First-principles data

formula & symmetry & case & theory & remark & largest C–ligand distance in the first coordination shell [angstrom] \\
\hline
C₂₂H₁₈O₂ & P1̄ & under 2 GPa & rVV10 & doubtful: the result may have an error that comes from the set-up or the analysis & 1.518 \\